First-principles data

1. Ni6PdSn4 (space group P3m1): r²SCAN N(E) within ~0.4 eV of EF 0.564 states/eV per atom
2. AgBaMg2Si (space group I4mm): r²SCAN average volume per atom 25.1 A^3/atom